crystal, symmetry, case, theory, lowest optical phonon frequency at Γ (imaginary shown as negative) [cm⁻¹]
AlInGaBAs4, Pm, at 6 GPa, LDA, 41.97